DFT results

a-SiO2 slab with 4.1 surface OH per nm², trihydrido(trimethylamine)aluminium adsorbed on a full inhibitor layer of (dimethylamino)trimethylsilane (bound by SiMe3(NMe2) + H* → SiC3H9* + C2H7N; 2.8 per nm²), supercell area of 1.45 nm² / transition-state theory on HSE06-D3(BJ)//r2SCAN+rVV10 (remark: not checked against measurements; one patch of a glass that a learned potential made; the slab has a lower form; with estimated vibrations) / log10 of the molecular desorption rate constant in s⁻¹ at 150 °C 12.0 / log10 of the molecular desorption rate constant in s⁻¹ at 250 °C 12.9
clean Cu(111), tricarbonyl(trimethylenemethane)ruthenium adsorbed on a full inhibitor layer of (dimethylamino)dimethyl(octyl)silane (bound by SiMe2(nOct)(NMe2) → SiC12H28N* + ½ H2; 1.3 per nm²), supercell area of 1.48 nm² / transition-state theory on rev-vdW-DF2//r2SCAN+rVV10 (remark: not checked against measurements; with estimated vibrations) / log10 of the molecular desorption rate constant in s⁻¹ at 150 °C 12.8